First-principles data

## TaSiAs (space group P4/nmm, #129), substitutional germanium on the silicon site (Ge(Si)), substitution level 1/8
PET-OMAD-S (machine-learned potential) results
substitution energy E_sub: 0.5 eV

## alpha-As(11-20) surface, thickness t = 17.1 Å
hybrid DFT (HSE06) results
work function φ: 4.9 eV
expt.: As (R-3m): work function = 3.75 eV (flagged relatively uncertain, photoemission)

## TiSn2Se6 (space group R-3, #148)
optB88-vdW results
mean density of states in a window of roughly ±0.4 eV centred on EF: 0.462 states/eV per atom

## anti-CdCl2-type Cs2O(11-20) surface (space group R-3m, #166), thickness t = 4.1 Å
DFT (PBE) results
electron affinity χ: 1.3 eV
expt.: Cs2O (R-3m): electron affinity = 0.6 eV (n-type)

## ordered ZnS0.5Se0.5 (space group P3m1, #156)
DFT (PBE) results
ΔEf: -0.7 eV/atom

## m-ZrO2(001) surface, thickness t = 5.2 Å
HSE06@PBE results
ionization potential (IP): 8.3 eV

## InGa3AlSb5 (space group Cm, #8), neutral antimony-site vacancy (V(Sb)) (next to 1 Al and 3 Ga), pure-element reservoirs, 30-atom supercell
DFT (PBE) results
remark: doubtful
formation enthalpy: 2.7 eV

## ScPdZnAl(110) surface (space group F-43m, #216), thickness t = 9.0 Å
DFT (PBEsol) results
remark: doubtful: it includes the strain energy of another functional's geometry
E_surf: 1.4 J/m^2